Within DFT (r2SCAN), tetragonal GaLaPt₂Sc (space group I-4m2, #119) is found to have a volume of 21 Å^3/atom.

Within r2SCAN+rVV10, orthorhombic SbSe₄Y₅ (space group Immm, #71) is found to have an elastic modulus c44 of 21.6 GPa, an elastic modulus c55 of 89.4 GPa and an elastic modulus c66 of 19.5 GPa.

Within r2SCAN+rVV10, hexagonal As₂Ba₃Sb₄Sr₃ (space group P-62m, #189) is found to have a heat of formation of -1.2 eV/atom.

Within r2SCAN+rVV10, orthorhombic Br₂H₃I (space group Cmc2₁, #36) is found to have a 1s-projected electron count per H site in the occupied bands of 0.6, an occupied H 1s band center relative to the valence band maximum of -4.83 eV, a 5p-projected electron count per I site in the occupied bands of 5.1, an occupied I 5p band center relative to the valence band maximum of -1.26 eV, a 4p-projected electron count per Br site in the occupied bands of 5.3 and an occupied Br 4p band center relative to the valence band maximum of -2.14 eV.

tetragonal BaOs₂P₂ (space group I4/mmm, #139) was studied in DFT (r2SCAN), where its plasma energy equals 3.34 eV, its RMS Fermi velocity equals 5.05 ×10⁵ m/s, its ρ0λ product equals 23.4 ×10⁻¹⁶ Ω m², its smallest intraband plasma frequency equals 2.11 eV, its ωp,max equals 3.80 eV and its product of resistivity and electron mean free path along the most favourable axis equals 18.7 ×10⁻¹⁶ Ω m².

Within DFT (r2SCAN), tetragonal Fe₂GdSi₂ (space group I4/mmm, #139) is found to have a ⟨V_Bader⟩(Gd) of 16.4 Å^3, a ⟨V_Bader⟩(Fe) of 13.3 Å^3 and a ⟨V_Bader⟩(Si) of 17.9 Å^3.

orthorhombic Au₃CuLa₃ (space group Imm2, #44) was studied in DFT (r2SCAN), where its ρλ product along the least favorable axis equals 24.6 ×10⁻¹⁶ Ω m².

orthorhombic GaRhS₃ (space group Pnma, #62) was studied in r2SCAN shifted to the HSE06 gap, where its refractive index in the long-wavelength limit equals 2.72, its high-frequency relative permittivity equals 7.42, its refractive index n (λ = 589 nm) equals 2.99, its birefringence in the long-wavelength limit equals 0.222, its birefringence (λ = 589 nm) equals 0.273 and its absorption threshold for vertical transitions at α = 1 μm⁻¹ equals 2.86 eV.

Within r2SCAN+U shifted to the HSE06 gap, rhombohedral AuCrF₆ (space group R-3, #148) is found to have a refractive index perpendicular to the c axis at 589 nm of 2.73 and a refractive index along the c axis at 589 nm of 3.01.

Within DFT (r2SCAN), ReB2-type MnB2 (space group P63/mmc) (remark: With all its spins parallel, the crystal lies 11 meV per spin above this order in r2SCAN, which is far less than in the model. So its spins don't follow the model, and none of these values can be relied on) is found to have a ⟨μ_spin(Mn)⟩ including induced moments of 0.45 Bohr magnetons.

Y7Ir2Te2 (space group Imm2) was studied in DFT (r2SCAN), where its ρλ product along the least favorable axis equals 115 ×10⁻¹⁶ Ω m².

tetragonal Ga₂Pd₉Sb (space group P4/mmm, #123) was studied in DFT (r2SCAN), where its 5s-projected electron count per Sb site in the occupied bands equals 1.6, its occupied Sb 5s band center relative to the Fermi level equals -9.69 eV, its 5p-projected electron count per Sb site in the occupied bands equals 3.0 and its occupied Sb 5p band center relative to the Fermi level equals -4.87 eV.

monoclinic BaMn₂O₇Si₂ (space group C2/c, #15) was studied in r2SCAN+U, where its electron density-of-states effective mass equals 0.32 m₀, its NC (300 K) equals 4.6e+18 per cm³, its gap to the next-higher conduction band in the same spin channel equals 0.73 eV, its separation between the spin-up and spin-down conduction band minima equals 0.04 eV, its hole effective mass equals 26 m₀ and its density of states effective mass of holes equals 7.1 m₀.

triclinic Au₂K₂S₄Sn (space group P-1, #2) was studied in r2SCAN with spin–orbit coupling, where its spin splitting ΔEVB equals 0.00 meV, its spin-splitting parameter α of the valence band equals 0.00 eV Å, its conduction-electron spin splitting equals 0.00 meV and its linear spin-splitting coefficient of the conduction band equals 0.00 eV Å.

Within DFT (r2SCAN), tetragonal Au₈Rh (space group I4/mmm, #139) is found to have an unscreened Drude plasma energy of 5.92 eV, an unscreened plasma energy (minimum over polarisation directions) of 5.85 eV, a lowest plasmon energy of 22.88 eV, a plasmonic FOM (−Re ε/Im ε) at 633 nm of 0.82, an αs (opaque sample) of 32 % and a light transmittance τv of a 10 nm layer of 29 %.

Within DFT (r2SCAN), rhombohedral Cu₂IrSr (space group R3m, #160) is found to have a C_abs/V of a small sphere in water (400–700 nm) of 15 μm²/μm³ and a C_abs/V of a small sphere in water (700–1350 nm) of 5.0 μm²/μm³.